First-principles data

Formula	Case	Theory	Remark	Thermochemical threshold energy at 0 K [eV]
the gas-phase dissociative ionization e⁻ + BMe2(NC4H8) → BMe2⁺ + NC4H8 + 2 e⁻	ligand: pyrrolidino	PBE0-D3(BJ)//ωB97X-D3(BJ)	not checked against measurements	11.19
gas-phase dissociative electron attachment e⁻ + Y(OEt)3 → Y(OEt)2 + OEt⁻	-	r²SCAN-D4//ωB97X-D3(BJ)	not checked against measurements	2.95
gas-phase dissociative electron attachment e⁻ + V(NtBu)I3 → VI3 + NtBu⁻	-	r²SCAN-D4//ωB97X-D3(BJ)	not checked against measurements; the double hybrid and the other functionals disagree	4.01
the gas-phase dissociative electron attachment e⁻ + Y(NH2)(NMe2)2 → Y(NMe2)2 + NH2⁻	-	ωB97M-V//ωB97X-D3(BJ)	not checked against measurements	3.55
the gas-phase ion-pair formation e⁻ + Mo(SiH3)F5 → MoF5⁻ + SiH3⁺ + e⁻	-	CCSD(T)//ωB97X-D3(BJ)	not checked against measurements; some of this molecule's thresholds have a large triples correction	5.73
gas-phase dissociative electron attachment e⁻ + RhCp(N2) → Rh(N2) + Cp⁻	-	CCSD(T)//ωB97X-D3(BJ)	not checked against measurements; some of this molecule's thresholds have a large triples correction; a ground state's spin is unsure	1.53
the gas-phase ion-pair formation e⁻ + Ni(CO)2(NCMe) → Ni(CO)2⁻ + MeCN⁺ + e⁻	NCMe: acetonitrile	CCSD(T)//ωB97X-D3(BJ)	not checked against measurements; some of this molecule's thresholds have a large triples correction; spin-contaminated	12.86
gas-phase electron-impact dissociative ionization e + Y(OAc)3 → Y(OAc)2⁺ + OAc + 2e	-	B2GP-PLYP-D3(BJ)//ωB97X-D3(BJ)	not checked against measurements	11.36
the gas-phase dissociative ionization e⁻ + Te(tBu)Cl → Te(tBu)⁺ + Cl + 2 e⁻	-	PBE0-D3(BJ)//ωB97X-D3(BJ)	not checked against measurements	10.65
the gas-phase ion-pair formation e⁻ + HfI(NMe2) → HfI⁻ + NMe2⁺ (rearranged) + e⁻	-	CCSD(T)//ωB97X-D3(BJ)	not checked against measurements	9.17
the gas-phase dissociative electron attachment e⁻ + WCl4Br → WCl4 + Br⁻	-	CCSD(T)//ωB97X-D3(BJ)	not checked against measurements; some of this molecule's thresholds have a large triples correction	-1.15
the gas-phase dissociative ionization e⁻ + NbCl4(NHtBu) → NbCl3(NHtBu)⁺ + Cl + 2 e⁻	-	ωB97M-V//ωB97X-D3(BJ)	not checked against measurements	9.97
the gas-phase dissociative ionization e⁻ + V(O)Et3 → V(O)Et2 + C2H5⁺ + 2 e⁻	-	r²SCAN-D4//ωB97X-D3(BJ)	not checked against measurements	10.37
gas-phase ion-pair formation e⁻ + MoCl5(SMe) → MoCl5⁻ + SMe⁺ (rearranged) + e⁻	-	r²SCAN-D4//ωB97X-D3(BJ)	not checked against measurements	4.93
gas-phase dissociative ionization e⁻ + Mg(EtCp)(NH2) → Mg(NH2) + EtCp⁺ + 2 e⁻	-	r²SCAN-D4//ωB97X-D3(BJ)	not checked against measurements; a ground state's spin is unsure	11.06
gas-phase dissociative ionization e⁻ + SbH2(OSiMe3) → SbH(OSiMe3)⁺ + H + 2 e⁻	-	r²SCAN-D4//ωB97X-D3(BJ)	not checked against measurements	10.18
gas-phase dissociative ionization e⁻ + Zr(NMe2) → Zr + NMe2⁺ (rearranged) + 2 e⁻	-	PBE0-D3(BJ)//ωB97X-D3(BJ)	not checked against measurements; a ground state's spin is unsure; an atom's spin-orbit lowering may be too small	9.39
gas-phase ion-pair formation e⁻ + Cu(NMe2) → Cu⁻ + NMe2⁺ (rearranged) + e⁻	-	ωB97M-V//ωB97X-D3(BJ)	not checked against measurements	6.53
the gas-phase dissociative ionization e⁻ + AlCl(NiPr2) → Al(NiPr2)⁺ + Cl + 2 e⁻	-	CCSD(T)//ωB97X-D3(BJ)	not checked against measurements	10.80
the gas-phase ion-pair formation e⁻ + BH(tBu)2 → B(tBu)2⁺ + H⁻ + e⁻	-	r²SCAN-D4//ωB97X-D3(BJ)	not checked against measurements	9.05
gas-phase dissociative electron attachment e⁻ + Pt(OH)(Me-amd) → Pt(Me-amd)⁻ (rearranged) + OH	Me-amd: N,N'-dimethylacetamidinato	r²SCAN-D4//ωB97X-D3(BJ)	not checked against measurements	2.42
gas-phase dissociative ionization e⁻ + SiH2(SMe) → SiH2 + SMe⁺ (rearranged) + 2 e⁻	-	CCSD(T)//ωB97X-D3(BJ)	not checked against measurements	10.56
gas-phase dissociative electron attachment e⁻ + La(NH2)(OiPr)2 → La(NH2)(OiPr) + OiPr⁻	-	B2GP-PLYP-D3(BJ)//ωB97X-D3(BJ)	not checked against measurements	3.00
the gas-phase ion-pair formation e⁻ + Mn(CF3)(CO)5 → Mn(CO)5⁺ + CF3⁻ + e⁻	-	r²SCAN-D4//ωB97X-D3(BJ)	not checked against measurements	8.62
gas-phase dissociative ionization NbCl5(thf) + e⁻ → NbCl4(thf) + Cl⁺ + 2 e⁻	thf: tetrahydrofuran	ωB97M-V//ωB97X-D3(BJ)	not checked against measurements	15.70
gas-phase ion-pair formation e⁻ + Y(OH)(OEt)2 → Y(OH)(OEt)⁺ + OEt⁻ + e⁻	-	B2GP-PLYP-D3(BJ)//ωB97X-D3(BJ)	not checked against measurements	8.66
gas-phase dissociative ionization e⁻ + MoCl4(thf)2 → MoCl4(thf) + THF⁺ + 2 e⁻	thf: tetrahydrofuran	ωB97M-V//ωB97X-D3(BJ)	not checked against measurements	10.01
gas-phase dissociative electron attachment e⁻ + YCl2(OSiMe3) → YCl2⁻ + OSiMe3	-	B2GP-PLYP-D3(BJ)//ωB97X-D3(BJ)	not checked against measurements	4.34
neutral F-loss channel leading to rearranged TaF3(NiPr2)⁻ in gas-phase DEA to TaF4(NiPr2)	-	B2GP-PLYP-D3(BJ)//ωB97X-D3(BJ)	not checked against measurements	5.03
gas-phase dissociative ionization e⁻ + Pt(CO)2(thf) → Pt(CO)(thf) + CO⁺ + 2 e⁻	thf: tetrahydrofuran	PBE0-D3(BJ)//ωB97X-D3(BJ)	not checked against measurements	14.96
the gas-phase dissociative electron attachment e⁻ + Pt(CO)2(CNMe) → Pt(CO)2 + CNMe⁻ (as loosely held pieces)	CNMe: methyl isocyanide	CCSD(T)//ωB97X-D3(BJ)	not checked against measurements	1.22
gas-phase dissociative electron attachment e⁻ + PMe2(tBu) → PMe(tBu) + CH3⁻	-	r²SCAN-D4//ωB97X-D3(BJ)	not checked against measurements	2.95